First-principles data

cubic SrTiO3 [Pm-3m] by TASK → calculated smallest vertical gap minus fundamental gap at the TASK level 0.36 eV
Bi3InO7 [C222_1] by a fit to the RPA's screening (on r2SCAN's bands) → inverse screening length 1.24 Å⁻¹
Cl3Li7O2 [I4/mmm] by r²SCAN → theoretical density 2.08 g/cc, energy relative to competing phases 19 meV/atom, cohesive energy E_c 3.73 eV atom⁻¹
LaBi3Ti3O12 [Pc] by r2SCAN+rVV10 → mean atomic volume 13 Å³/atom